Computed values

With r2SCAN+rVV10, we obtain for a Zr atom (in C5H6OZr; bonded to O and 5 C, and to 3 O of the surface) of the adsorbed product of the step (O)2Zr(C5H5)(NMe2)* + H2O → (O)2Zr(C5H5)(OH)* + HNMe2 (earlier: ZrCp(NMe2)3 binds at O-H and loses NMe2 as HNMe2, then the grafted group loses NMe2 as HNMe2 to another O-H) on (-111)-oriented monoclinic ZrO2 after surface hydroxylation (4.5 × 10¹⁴ OH/cm² in bridging sites) (coverage 0.75 per nm²) (remark: the product may have lower forms) a r(Zr-O) of 2.18 Å, a smallest bonded Zr–C distance of 2.53 Å, a longest Zr–C bond of 2.59 Å, a d_min(Zr_ads–O_surf) of 1.92 Å, a longest adsorbate–surface Zr–O bond of 2.25 Å and a height relative to the topmost heavy atom of the surface before adsorption of 0.8 Å.